| Compound | Space group | System | Theory | E_strain [meV/atom] | Mean in-plane stress σ_∥ (positive = tensile) [GPa] |
|---|---|---|---|---|---|
| FeCo6Pt7 | P4/mmm | (001) plane strained biaxially by -1.5%, remaining dimensions unchanged | MACE-MPA-0 (machine-learned potential) | 10.72 | -8.795 |